Calculated properties

[ωB97M-V//ωB97X-D3(BJ)] gas-phase dissociation Sb(OMe)⁻ → Sb⁻ + OCH3 (remark: not checked against measurements): dissociation energy at 0 K = 2.58 eV
[transition-state theory on ωB97M-V//r²SCAN+rVV10] hydroxylated m-ZrO2(-111) with 4.5 × 10¹⁴ bridging OH/cm², tetrakis(dimethylamido)hafnium adsorbed on a full inhibitor layer of butanal (bound by butanal + H* → C4H9O*; 3.0 per nm²), 1.33 nm² cell, gas at 10 Pa (remark: not checked against measurements; with estimated vibrations): log₁₀ of the equilibrium fractional surface coverage of the undissociated molecule at 250 °C, reactions excluded = -7.3
[r²SCAN+rVV10//rev-vdW-DF2] SiI2N(CH3)2* → SiIN(CH3)2* + I* on the Si-terminated tetragonal MoSi2(112) surface (remark: the same calculation in rev-vdW-DF2 missed its lab check; the saddle has no imaginary mode on a rigid slab): E_TS − E_IS, with the adsorbed reactant as initial state = 0.04 eV
[scalar-relativistic PBE0] isolated neutral N–Mo atom pair, lowest electronic state found, relative to the separate atoms (remark: not checked against measurements): interatomic potential at 0.15 Å = 9684.8 eV, interatomic potential at 0.2 Å = 5700.4 eV, interatomic potential at 0.25 Å = 3623.9 eV, interatomic potential at 0.3 Å = 2380.4 eV, interatomic potential at 0.35 Å = 1617.2 eV, interatomic potential at 0.4 Å = 1136.1 eV